DFT results

- amorphous TiSi2O6, reaction Ti-O + H2O → Ti-OH + H-O of one molecule with one Ti-O bond, at one 1.79 Å bond picked as typical, with the attacked Ti bonded to 4 O, and the leaving O to 1 Si and 1 Ti at an angle of 165° to the bond: r2SCAN+rVV10 (remark: barely checked against measurements; a learned potential made the glass; other bonds change too; probably about 0.2 eV too low, to judge by coupled cluster on molecules; the search is unsure in glasses with a metal; the attacked bond doesn't fully break; counted from a lower form of the glass) transition-state energy relative to the gas-phase molecule and pristine glass 0.39 eV
- non-crystalline Al2SiO5, reaction Si-O + H2O → Si-OH + H-O of one molecule with one Si-O bond, at one 1.61 Å bond picked as typical, with the attacked Si bonded to 4 O, and the leaving O to 2 Si at an angle of 144° to the bond: PBE0-D3(BJ) on r2SCAN+rVV10 geometries (remark: barely checked against measurements; a learned potential made the glass; other bonds change too; probably about 0.2 eV too low, to judge by coupled cluster on molecules; the search is unsure in glasses with a metal; the highest of 2 saddles; a higher saddle may lie on the way) transition-state energy relative to the gas-phase molecule and pristine glass 1.35 eV
- bare Ru(0001), reaction Hf(NMe2)4 → C8H23HfN4* + H* (by C-H scission; Hf(NMe2)4 = tetrakis(dimethylamido)hafnium) at a full inhibitor layer of thiophene (bound by thiophene → C4H4S*; 2.5 per nm²), less one molecule per cell,, 1.57 nm² cell: rev-vdW-DF2//r2SCAN+rVV10 (remark: not checked against measurements) transition-state energy referenced to the reactants at infinite separation -0.76 eV, activation energy from the adsorbed state 0.42 eV, transition-state destabilization by the inhibitor (positive if raised), inhibited minus uninhibited surface at their respective best sites 2.07 eV, ΔE_rxn (separated reactants → adsorbed products) -1.57 eV
- clean W(110), reaction Ru(EtCp)2 → Ru(EtCp)* + EtCp* (Ru(EtCp)2 = bis(ethylcyclopentadienyl)ruthenium) at a full inhibitor layer of trimethoxy(propyl)silane (bound by Si(nPr)(OMe)3 → SiC5H13O2* + CH2O* + ½ H2; 2.0 per nm²), 1.48 nm² cell: r2SCAN+rVV10 (remark: not checked against measurements; a structure isn't fully relaxed; from a constrained structure, not a true saddle; includes a rearrangement of the surface; the inhibitors move aside, over an unknown barrier) transition-state energy referenced to the reactants at infinite separation 3.40 eV, activation energy from the adsorbed state 4.43 eV, transition-state destabilization by the inhibitor (positive if raised), inhibited minus uninhibited surface at their respective best sites 6.82 eV
- bare C54 TiSi2(001) surface, reaction HfCp2Me2 → C12H15Hf* + H* (by C-H scission; HfCp2Me2 = bis(cyclopentadienyl)dimethylhafnium), 1.57 nm² cell: RPBE//r2SCAN+rVV10 (remark: r2SCAN+rVV10 missed its lab check on barriers; the slab has a lower form) transition-state energy referenced to the reactants at infinite separation 1.42 eV, largest local barrier along the path, from an on-path minimum 0.83 eV
- beta-Si3N4 (0001) with 6.0 OH and 6.0 NH groups per nm², reaction O-H* + Hf(NO3)4 → O-Hf(NO3)3* + HNO3, 1.50 nm² cell: optB88-vdW//r2SCAN+rVV10 (remark: r2SCAN+rVV10 missed its lab check on barriers; the slab has a lower form) transition-state energy referenced to the reactants at infinite separation -0.78 eV
- TiN(100) (clean surface), reaction Mo(cht)(CO)3 → C10H7MoO3* + H* (by C-H scission, on the surface's metal atoms; Mo(cht)(CO)3 = tricarbonyl(cycloheptatriene)molybdenum) at a full inhibitor layer of butanethiol (bound by BuSH → C4H9S* + ½ H2; 5.6 per nm²), less one molecule per cell,, 1.78 nm² cell: r2SCAN+rVV10 (remark: not checked against measurements; from a constrained structure, not a true saddle; the inhibitors move aside, over an unknown barrier; the reference layer relaxed to a lower form) transition-state energy referenced to the reactants at infinite separation 2.85 eV, activation energy from the adsorbed state 3.43 eV, transition-state destabilization by the inhibitor (positive if raised), inhibited minus uninhibited surface at their respective best sites 3.56 eV
- Si36N22C28H54 model of a-SiCN:H at 39 at% H, reaction Si-H + NH3 → Si-NH2 + H2 of one molecule with one Si-H bond, at one 1.49 Å bond picked as typical, with the attacked Si bonded to 1 H and 3 C, and the leaving H to 1 Si: rev-vdW-DF2 on r2SCAN+rVV10 geometries (remark: barely checked against measurements; the glass is a bond-switching model; probably about 0.2 eV too low, to judge by coupled cluster on molecules) transition-state energy relative to the gas-phase molecule and pristine glass 1.64 eV, energy barrier relative to the most stable pre-reaction complex at the bond 1.64 eV
- organosilicate glass (SiCOH) with two methyl groups to three Si (modelled as Si27C18O45H54), reaction Si-CH3 + HCl → Si-Cl + CH4 of one molecule with one Si-CH3 bond, mean over 3 typical bonds: PBE0-D3(BJ) on r2SCAN+rVV10 geometries (remark: barely checked against measurements; the glass is a bond-switching model; probably about 0.2 eV too low, to judge by coupled cluster on molecules) transition-state energy relative to the gas-phase molecule and pristine glass 1.73 eV, energy barrier relative to the most stable pre-reaction complex at the bond 1.91 eV
- dehydrated amorphous SiO2 with 1.4 free OH groups per nm² and strained, exposed Si atoms, reaction [C6H5N]H* + MoCl5 → [C6H5N]MoCl4* + HCl at a full inhibitor layer of aniline (bound by aniline → C6H6N* + H*; 1.4 per nm²), 1.45 nm² cell: rev-vdW-DF2//r2SCAN+rVV10 (remark: not checked against measurements; one patch of a glass that a learned potential made; the slab has a lower form) transition-state energy referenced to the reactants at infinite separation 0.78 eV, activation energy from the adsorbed state 1.74 eV, ΔE_rxn (separated reactants → adsorbed products) -0.28 eV, ΔE_rxn (separated reactants → separated products) 0.10 eV
- a-HfO2 with a surface OH coverage of 6.7 per nm², reaction O-H* + Hf(NMe2)4 → O-Hf(NMe2)3* + HNMe2 (Hf(NMe2)4 = tetrakis(dimethylamido)hafnium) at a full inhibitor layer of ethanethiol (bound by EtSH + OH* → C2H5S* + H2O; 3.3 per nm²), less one molecule per cell,, 1.19 nm² cell: r2SCAN+rVV10 (remark: not checked against measurements; an unconfirmed saddle; one patch of a glass that a learned potential made) transition-state energy referenced to the reactants at infinite separation -1.35 eV, transition-state destabilization by the inhibitor (positive if raised), inhibited minus uninhibited surface at their respective best sites 0.70 eV
- bare Cu(111), reaction [C5H7N2]* + Ru(tmm)(CO)3 → [C5H7N2]Ru(tmm)(CO)2* + CO (Ru(tmm)(CO)3 = tricarbonyl(trimethylenemethane)ruthenium) at a full inhibitor layer of 1,3-dimethylimidazol-2-ylidene (bound by IMe → C5H7N2* + ½ H2; 3.4 per nm²), less one molecule per cell,, 1.48 nm² cell: optB88-vdW//r2SCAN+rVV10 (remark: not checked against measurements; from a constrained structure, not a true saddle) transition-state energy referenced to the reactants at infinite separation 2.68 eV, activation energy from the adsorbed state 3.35 eV
- a-InGaZnO4 at a surface coverage of 6.9 OH/nm², reaction O-H* + SiHCl3 → O-SiHCl2* + HCl (first ligand exchange), 1.16 nm² cell: rev-vdW-DF2//r2SCAN+rVV10 (remark: r2SCAN+rVV10 missed its lab check on barriers; a higher saddle may lie on the way; one patch of a glass that a learned potential made) E(TS) − E(separated reactants) -0.72 eV, activation barrier for the reverse reaction, starting from the adsorbed products 0.34 eV
- amorphous Si40O70 (SiOₓ, x = 1.75), reaction Si-O + HF → Si-F + H-O of one molecule with one Si-O bond, lowest found in a search over such bonds: rev-vdW-DF2 on r2SCAN+rVV10 geometries (remark: barely checked against measurements; the glass is a bond-switching model; probably about 0.2 eV too low, to judge by coupled cluster on molecules) transition-state energy relative to the gas-phase molecule and pristine glass 0.21 eV
- non-crystalline Al2O3, reaction Al-O + NH3 → Al-NH2 + H-O of one molecule with one Al-O bond, at one 1.82 Å bond picked as typical, with the attacked Al bonded to 5 O, and the leaving O to 3 Al at angles of 118° and 132° to the bond: rev-vdW-DF2 on r2SCAN+rVV10 geometries (remark: barely checked against measurements; a learned potential made the glass; other bonds change too; probably about 0.2 eV too low, to judge by coupled cluster on molecules; the search is unsure in glasses with a metal; the attacked bond doesn't fully break) transition-state energy relative to the gas-phase molecule and pristine glass 2.81 eV
- a-Ta2O5 with a surface OH coverage of 4.7 per nm², reaction O-[C4H12NSi]* + Hf(NMe2)4 → O-Hf(NMe2)3* + [C4H12NSi]NMe2 (Hf(NMe2)4 = tetrakis(dimethylamido)hafnium) at a full inhibitor layer of bis(dimethylamino)dimethylsilane (bound by SiMe2(NMe2)2 + H* → SiC4H12N* + C2H7N; 3.1 per nm²), less one molecule per cell,, 1.27 nm² cell: r2SCAN+rVV10 (remark: not checked against measurements; from a constrained structure, not a true saddle; one patch of a glass that a learned potential made; other bonds change too; the slab has a lower form; the true top may be higher) transition-state energy referenced to the reactants at infinite separation 0.35 eV, activation energy from the adsorbed state 1.30 eV